With r²SCAN+rVV10, we obtain for a surface Hf atom (bonded to 6 O, and to F of the adsorbate; 3.2 Å below the adsorbate-free surface's top heavy atom; one of 2 alike) beside intact adsorbed HfF4 on a-HfO2 (6.7 OH/nm²) (coverage = 0.84/nm2) (remark: one small patch, and a learned potential made the glass) a shortest Hf-O bond distance of 2.03 angstrom, a maximum Hf–O bond length of 2.44 angstrom and a hafnium–fluorine bond distance to the adsorbate of 2.21 angstrom.
With LAK on r²SCAN geometries, we obtain for a Zn atom (bonded to 3 O and 1 H; to 4 O without the defect; 1.63 Å from the defect) at an O vacancy holding one H (charge -1; as H on metal; the missing O was bonded to 1 In, 1 Ga and 1 Zn; nearest metals Zn at 1.6 Å, Ga at 2.0 Å, In at 2.5 Å, Ga at 3.2 Å and Zn at 3.7 Å) in InGaZnO4 (amorphous, low density, 4.75 g/cm³) (remark: such values missed their lab check; a learned potential made the glass; metals trap two of the electrons, and in HSE06 such forms are almost never as stable as charge +1) a QCC C_Q for Zn-67 of -20.3 MHz.
With harmonic transition-state theory on RPBE//rev-vdW-DF2, we obtain for CCCO* → C2* + CO* on Ru(10-15) a log10 of the rate constant of the forward reaction in s⁻¹ at 200 °C of 10.7, a log10 of the rate constant of the forward reaction in s⁻¹ at 300 °C of 11.2, a log10 of the rate constant of the forward reaction in s⁻¹ at 400 °C of 11.5 and a lg(k_rev/s⁻¹) at 300 °C, site-normalised, unit coverages of 5.6.
With rev-vdW-DF2, we obtain for the band of the Si-H stretch of SiH bonded to three Si (one mode per cell) at the reacting site before the step Si-H* + SiMe3(NMe2) → Si-SiMe3* + HNMe2 on Si(100)-(2×1):H with one H bonded to each Si of every dimer (lateral cell size 1.2 nm²) a ⟨d⟩ of the stretching bonds of 1.505 angstrom.
Calculations on MoO(OH)I2_ads on molybdenum (321) with RPBE//rev-vdW-DF2 (remark: the same calculation in rev-vdW-DF2 missed its lab check; a bond is so stretched that an adsorbate may be little more than its pieces; some starts fell apart, so it may be short-lived) yield a formation energy (reference phases: Mo(s), HI(g), H2O(g), H2(g)) of -5.76 eV.
With RPBE//rev-vdW-DF2, we obtain for the reaction Ta(NH3)Cl2* → Ta(NH2)Cl2* + H* on N-terminated ε-TaN(10-11) an energy barrier for the surface reaction from the adsorbed initial state of 0.84 eV.
With HSE06, we obtain for an O vacancy (V(O)) in zirconium(IV) silicate (I4_1/amd) (charge state -1, total spin 1/2, point group approx. Cs) a net spin magnetization summed over all O sites of 0.22 electrons, a net spin magnetization summed over all Si sites of 0.04 electrons and a net spin magnetization summed over all Zr sites of 0.74 electrons.
Calculations on gaseous RuF5 (10 Pa in 100 Pa of N2) with unimolecular rate theory on ωB97M(2)//PBE0-D3(BJ) (remark: the same calculation in ωB97M-V missed its lab check on main-group rates; the vapour is mostly oligomers, which may decompose faster; faster routes may be missing) yield a log₁₀ k_tot (s⁻¹), upper bound for one-step unimolecular decomposition by way of monomers at T = 100 °C of -25.4, a log₁₀ k_tot (s⁻¹), upper bound for one-step unimolecular decomposition by way of monomers at T = 200 °C of -15.0, a log₁₀ k_tot (s⁻¹), upper bound for one-step unimolecular decomposition by way of monomers at T = 300 °C of -8.5, a log₁₀ k_tot (s⁻¹), upper bound for one-step unimolecular decomposition by way of monomers at T = 400 °C of -4.1 and a temperature at which an upper bound on the total one-step unimolecular decomposition rate by way of monomers reaches 0.01 s⁻¹ of 480 °C.
Calculations on the gas-phase dissociative electron attachment e⁻ + InMe2(NiPr2) → InMe2⁻ + NiPr2 with B2GP-PLYP-D3(BJ)//ωB97X-D3(BJ) (remark: not checked against measurements) yield an Eth (thermochemical, 0 K) of 1.50 eV.
Calculations on the transition state of the gas-phase protolysis RhCl(CO)2 + CH3CH(CH3)OH → Rh(CH3CH(CH3)O)(CO)2 + HCl (singlet path) with ωB97X-D3(BJ) yield a r(Rh–Cl) for the bond being broken of 3.59 angstrom, a bond order (Mayer) of the Rh–Cl bond undergoing cleavage of 0.09, a r(H–O) for the bond being broken of 1.24 angstrom, a bond order (Mayer) of the H–O bond undergoing cleavage of 0.37, a Rh-O distance (forming bond) of 2.02 angstrom and a Mayer bond order of the forming Rh-O bond of 0.47.
With PBE0-D3(BJ)//ωB97X-D3(BJ), we obtain for gaseous As(OH)2 (name: dihydroxoarsenic) (remark: not checked against measurements) a VIE of 7.88 eV, an adiabatic ionization potential of 7.56 eV, an electron affinity at the fixed neutral geometry of 0.17 eV, an electron affinity (adiabatic) of 0.70 eV and a vertical electron detachment energy of the anion of 0.94 eV.
Calculations on the reaction of WOCl4 with Si2H6 to form WO(SiH3)Cl3 and SiH3Cl in the gas phase with CCSD(T)//ωB97X-D3(BJ) (remark: not checked against measurements) yield an enthalpy change from reactants to products at 298 K of -23.3 kJ mol⁻¹.